Simulation summary

[AM05] AlScGaIn₃N₆ (space group Cm, no. 8): effective mass of electrons = 0.16 mₑ
[DFT-PBEsol] willemite-II Si₃N₄, neutral N-site vacancy, periodic cell with 28 atoms: net spin magnetization integrated over the cell = 0.999 Bohr magnetons, largest local magnetic moment (spin contribution) = 0.092 Bohr magnetons
[DFT-PBE] VTiO₄ (space group Cm, no. 8): cell volume per atom = 11.9 Å^3/atom
[DFT-PBE] Ag2CuAl2 (space group Immm), (010) surface, 5.9 Å film: E_vac − E_F = 4.32 eV
[revTPSS] HfGeO₄ (100) (space group Cmmm, no. 65), film 9.8 angstroms in thickness: conduction band minimum below the vacuum level = 7.02 eV
[TPSS] SnZr₂SrBa₂O₉ (space group Cmmm, no. 65) (remark: doubtful: it includes the strain energy of another functional's geometry): enthalpy of formation = -3.02 eV per atom
[DFT-PBE] NbTaP₂ (space group Pmm2, no. 25), Hf replacing Ta (site 3 of 4), doped with 12.5% hafnium: a-axis length = 3.342 Å, b lattice parameter = 3.357 Å, c-axis lattice parameter = 22.93 Å, average distance from the dopant site to its 6 nearest neighbors = 2.581 Å, change in cell volume per atom = 0.812 %
[DFT-PBE] diaspore (HAlO₂) (space group Pnma, no. 62), (010) face, film 7.1 angstroms in thickness: conduction band minimum below the vacuum level = 2.64 eV
[DFT-PBEsol] AlScB₂N₄ (space group Pm, no. 6): mean high-frequency relative permittivity = 6.406
[CHGNet 0.3.0+D3(BJ) (machine-learned potential)] W2S3Se (space group C2/m), sheet, 2 layers: cleaving energy = 0.51 J/m^2
[r²SCAN+D3(BJ)] Cu₂GeSe₃ (space group Cc, no. 9), neutral antisite Cu on the Ge sublattice, 36-atom simulation cell, with respect to the elemental phases (remark: doubtful: it includes the strain energy of another functional's geometry): defect formation enthalpy ΔH_f = 0.34 eV
[MACE-MPA-0+D3(BJ) (machine-learned potential)] HfZrTi2O8 (space group Cm), neutral Ti vacancy (site 1 of 2), 36-atom cell, from the pure elements: defect formation enthalpy ΔH_f = 14.21 eV